First-principles data

compound & space group & case & functional & remark & result \\
\hline
W6Ru7 & R-3m & - & DFT-PBEsol & - & c$_{33}$ 552.9 GPa; c$_{44}$ 91.46 GPa; ν$_H$ 0.437; polycrystalline longitudinal sound velocity 4.950 km s⁻¹; transverse acoustic velocity v$_T$ in polycrystalline form 1.654 km s⁻¹; Debye temperature Θ$_D$ from the average sound velocity 228.7 K \\
Li3 O4 P1 & I$\bar{4}$2m & - & DFT-PBEsol & - & c$_{33}$ 109.6 GPa; c$_{44}$ 63.02 GPa; ν$_H$ 0.261; polycrystalline longitudinal sound velocity 7.399 km s⁻¹; transverse acoustic velocity v$_T$ in polycrystalline form 4.208 km s⁻¹; Debye temperature Θ$_D$ from the average sound velocity 654.8 K \\
Ca3 O5 Si1 & I4/mcm & - & DFT-PBEsol & - & c$_{33}$ 193.2 GPa; c$_{44}$ 77.35 GPa; ν$_H$ 0.245; polycrystalline longitudinal sound velocity 7.365 km s⁻¹; transverse acoustic velocity v$_T$ in polycrystalline form 4.280 km s⁻¹; Debye temperature Θ$_D$ from the average sound velocity 616.0 K \\
Se6 Sn2 V1 & P$\bar{3}$1m & - & rVV10 & not the ground state; doubtful & c$_{33}$ 40.72 GPa; c$_{44}$ 7.76 GPa; ν$_H$ 0.326 \\
W2GaC & P63/mmc & on the lattice of Cr2GaC & DFT-PBEsol & - & c$_{33}$ 684.6 GPa; c$_{44}$ 323.9 GPa; ν$_H$ 0.391; polycrystalline longitudinal sound velocity 5.392 km s⁻¹; transverse acoustic velocity v$_T$ in polycrystalline form 2.281 km s⁻¹; Debye temperature Θ$_D$ from the average sound velocity 348.1 K \\
Ag1 Au1 Na2 Te2 & P$\bar{6}$m2 & - & DFT-PBEsol & - & c$_{33}$ 23.24 GPa; c$_{44}$ 7.37 GPa; ν$_H$ 0.335; polycrystalline longitudinal sound velocity 2.784 km s⁻¹; transverse acoustic velocity v$_T$ in polycrystalline form 1.386 km s⁻¹; Debye temperature Θ$_D$ from the average sound velocity 156.5 K \\
Cd1 In4 Mg1 Y6 & P4/mmm & - & DFT (r2SCAN) & - & c$_{33}$ 78.26 GPa; c$_{44}$ 51.76 GPa; ν$_H$ 0.276; polycrystalline longitudinal sound velocity 4.144 km s⁻¹; transverse acoustic velocity v$_T$ in polycrystalline form 2.304 km s⁻¹; Debye temperature Θ$_D$ from the average sound velocity 256.3 K \\
MgP2O6 & P-31m & on the lattice of MgAs2O6 & DFT-PBEsol & - & c$_{33}$ 142.6 GPa; c$_{44}$ 42.49 GPa; ν$_H$ 0.164; polycrystalline longitudinal sound velocity 7.433 km s⁻¹; transverse acoustic velocity v$_T$ in polycrystalline form 4.713 km s⁻¹; Debye temperature Θ$_D$ from the average sound velocity 714.1 K \\
Al1 As7 B6 & R3 & - & SOGGA & - & c$_{33}$ 292.1 GPa; c$_{44}$ 92.15 GPa; ν$_H$ 0.187; estimated Vickers hardness (empirical correlation) 15.30 GPa; polycrystalline longitudinal sound velocity 7.269 km s⁻¹; transverse acoustic velocity v$_T$ in polycrystalline form 4.508 km s⁻¹ \\
Ag1 Cd1 Cs1 Te2 & I$\bar{4}$m2 & - & BLYP & - & c$_{33}$ 24.04 GPa; c$_{44}$ 4.16 GPa; ν$_H$ 0.341 \\
Ag4 Ba2 In1 Si3 & P$\bar{4}$m2 & - & DFT-PBEsol & - & c$_{33}$ 106.0 GPa; c$_{44}$ 40.51 GPa; ν$_H$ 0.296; polycrystalline longitudinal sound velocity 4.106 km s⁻¹; transverse acoustic velocity v$_T$ in polycrystalline form 2.208 km s⁻¹; Debye temperature Θ$_D$ from the average sound velocity 261.3 K \\
Cu3 Mg4 Ru1 & P4/mmm & - & DFT (r2SCAN) & - & c$_{33}$ 127.7 GPa; c$_{44}$ 72.31 GPa; ν$_H$ 0.291; polycrystalline longitudinal sound velocity 5.221 km s⁻¹; transverse acoustic velocity v$_T$ in polycrystalline form 2.836 km s⁻¹; Debye temperature Θ$_D$ from the average sound velocity 381.9 K \\
C2 Ga1 O1 Ti4 & P$\bar{6}$m2 & - & DFT-PBEsol & - & c$_{33}$ 355.1 GPa; c$_{44}$ 124.0 GPa; ν$_H$ 0.207; polycrystalline longitudinal sound velocity 8.236 km s⁻¹; transverse acoustic velocity v$_T$ in polycrystalline form 5.007 km s⁻¹; Debye temperature Θ$_D$ from the average sound velocity 729.4 K \\
Hf4 Ni3 & P6/mmm & using the Ta$_4$Ni$_3$ cell parameters & DFT (r2SCAN) & - & c$_{33}$ 398.1 GPa; c$_{44}$ 61.94 GPa; ν$_H$ 0.324; polycrystalline longitudinal sound velocity 4.924 km s⁻¹; transverse acoustic velocity v$_T$ in polycrystalline form 2.515 km s⁻¹; Debye temperature Θ$_D$ from the average sound velocity 343.5 K \\
Ag1 Mo4 & I4/m & - & DFT (r2SCAN) & - & c$_{33}$ 341.6 GPa; c$_{44}$ 72.04 GPa; ν$_H$ 0.372; polycrystalline longitudinal sound velocity 5.483 km s⁻¹; transverse acoustic velocity v$_T$ in polycrystalline form 2.477 km s⁻¹; Debye temperature Θ$_D$ from the average sound velocity 330.1 K \\
Hf1 Ni4 S4 & I$\bar{4}$2m & - & DFT (r2SCAN) & - & c$_{33}$ 144.7 GPa; c$_{44}$ 28.72 GPa; ν$_H$ 0.379; polycrystalline longitudinal sound velocity 4.944 km s⁻¹; transverse acoustic velocity v$_T$ in polycrystalline form 2.182 km s⁻¹; Debye temperature Θ$_D$ from the average sound velocity 288.4 K \\